Computed values

An H atom (neighbours Zn at 1.59 Å (which has 3 O), Zn at 1.70 Å (3 O); nearest O at 2.48 and 2.75 Å) at an O vacancy holding one H (charge 0; as H on metal; the missing O was bonded to 3 In and 1 Zn; nearest metals Zn at 1.9 Å, In at 2.5 Å, Zn at 2.6 Å, In at 2.6 Å and In at 2.8 Å) in amorphous 5:1:6 indium-gallium-zinc oxide was studied in HSE06 on r2SCAN geometries (remark: a learned potential made the glass; the structure isn't a minimum in HSE06; it may ionize in a larger cell; this form is never the stable one in HSE06), where its s-channel spin population in the atom's projector augmented-wave sphere equals 0.002 electrons. Within LAK on r2SCAN geometries, a Ga atom (neighbours O at 1.91, 1.93, 2.03 and 2.04 Å; H at 1.75 Å; nearest metal In at 2.95 Å; 1.58 Å from the defect) at an O vacancy holding one H (charge 0; as H on metal; the missing O was bonded to 2 In and 1 Ga; nearest metals Ga at 1.6 Å, In at 1.8 Å, In at 3.2 Å, Ga at 3.2 Å and Zn at 3.5 Å) in amorphous 2:1:2 indium-gallium-zinc oxide (remark: a learned potential made the glass; this form is never the stable one in HSE06) is found to have a s-channel spin population in the atom's projector augmented-wave sphere of -0.005 electrons, a np↑ − np↓ within the atomic PAW sphere of 0.005 electrons and a d-orbital spin population in the atom's PAW sphere of 0.013 electrons.